DFT results

Task: estimate the r²SCAN with independent particles and HSE06's gap, at 589 nm result for Ge2O3Se (space group C2, No. 5).
Answer: double refraction at 589 nm (if that is longer than the direct-gap wavelength) 0.331 and refractive index n at 589 nm (below the direct band gap) 1.97

Task: estimate the r²SCAN+rVV10 with independent particles and HSE06's gap, at 589 nm result for Ba6Y17InO32 (space group Pm, No. 6).
Answer: double refraction at 589 nm (if that is longer than the direct-gap wavelength) 0.047 and refractive index n at 589 nm (below the direct band gap) 2.06

Task: estimate the r²SCAN+rVV10 with independent particles and HSE06's gap, at 589 nm result for DySF (dysprosium sulfofluoride) (space group P4/nmm, No. 129) (remark: 4f levels left out).
Answer: double refraction at 589 nm (if that is longer than the direct-gap wavelength) 0.246 and refractive index n at 589 nm (below the direct band gap) 2.43

Q: What does r²SCAN with independent particles and HSE06's gap, at 589 nm give for LaMg2NbN4 (space group I-42m, No. 121)?
A: The double refraction at 589 nm (if that is longer than the direct-gap wavelength) is 0.062 and the refractive index n at 589 nm (below the direct band gap) is 2.61.

Q: What does r²SCAN with independent particles and HSE06's gap, at 589 nm give for Pb4HfTi3O12 (space group I4mm, No. 107)?
A: The double refraction at 589 nm (if that is longer than the direct-gap wavelength) is 0.015 and the refractive index n at 589 nm (below the direct band gap) is 2.38.

Task: estimate the r²SCAN+rVV10 with independent particles and HSE06's gap, at 589 nm result for InAlTe2IBr (space group P3m1, No. 156).
Answer: double refraction at 589 nm (if that is longer than the direct-gap wavelength) 0.103 and refractive index n at 589 nm (below the direct band gap) 2.59

Task: estimate the r²SCAN with independent particles and HSE06's gap, at 589 nm result for Be2GeSiN4 (space group I-4, No. 82).
Answer: double refraction at 589 nm (if that is longer than the direct-gap wavelength) 0.000 and refractive index n at 589 nm (below the direct band gap) 2.14

Task: estimate the r²SCAN with independent particles and HSE06's gap, at 589 nm result for RbNbO3 (rubidium niobate) (space group P4mm, No. 99).
Answer: double refraction at 589 nm (if that is longer than the direct-gap wavelength) 0.155 and refractive index n at 589 nm (below the direct band gap) 2.25

Task: estimate the r²SCAN with independent particles and HSE06's gap, at 589 nm result for Cd2TiNbO6 (space group R-3, No. 148).
Answer: double refraction at 589 nm (if that is longer than the direct-gap wavelength) 0.008 and refractive index n at 589 nm (below the direct band gap) 2.25

Task: estimate the r²SCAN+rVV10 with independent particles and HSE06's gap, at 589 nm result for MgNb2O4 (space group Pmma, No. 51).
Answer: double refraction at 589 nm (if that is longer than the direct-gap wavelength) 1.642 and refractive index n at 589 nm (below the direct band gap) 3.25

Task: estimate the r²SCAN with independent particles and HSE06's gap, at 589 nm result for In2TaNbO6 (space group R3, No. 146).
Answer: double refraction at 589 nm (if that is longer than the direct-gap wavelength) 0.024 and refractive index n at 589 nm (below the direct band gap) 2.33

Task: estimate the r²SCAN with independent particles and G0W0's gap, at 589 nm result for AlSbO4 (aluminium antimonate) (space group P2/c, No. 13).
Answer: double refraction at 589 nm (if that is longer than the direct-gap wavelength) 0.041 and refractive index n at 589 nm (below the direct band gap) 1.85